First-principles data

| Formula | Symmetry | Case | Functional | Remark | Result |
|---|---|---|---|---|---|
| GaBaLiP$_2$ (100) | C2/m | 10.8 Å film | HISS+SOC | - | calculated band gap 1.47 eV |
| Ca2PtPd3Si4 | P-4m2 | neutral Pt-on-Pd antisite (5-fold site), 40-atom cell, from the pure elements | DFT-HSE06 | doubtful: it includes the strain energy of another functional's geometry | formation energy -0.67 eV |